DFT results

Formula  Symmetry  System  Functional  Result
Sc4Sb3Se  Cmmm  neutral antimony antisite on the scandium site (Sb_Sc) (next to 4 Sb and 2 Se), periodic cell with 32 atoms  r2SCAN+SOC  mean density of states in a window of roughly ±0.4 eV centred on E_F 0.335 states/eV per atom
SrRuIr2Ga4  R-3m  Cu substituting for Ru, 1 in 4  DFT-r2SCAN  mean density of states in a window of roughly ±0.4 eV centred on E_F 0.357 states/eV per atom
MnAl5  P6322  neutral aluminum vacancy (V_Al) (site 1 of 3), periodic cell with 36 atoms  DFT-r2SCAN  mean density of states in a window of roughly ±0.4 eV centred on E_F 0.429 states/eV per atom; spin polarization around the Fermi energy -2.34 %; total spin moment m_s of the cell 8.869 Bohr magnetons; largest atomic spin magnetic moment 2.381 Bohr magnetons
Ni3Co2Pt  Pm  -  r2SCAN+rVV10  mean density of states in a window of roughly ±0.4 eV centred on E_F 0.973 states/eV per atom; spin polarization around the Fermi energy -69.80 %; largest atomic spin magnetic moment 2.051 Bohr magnetons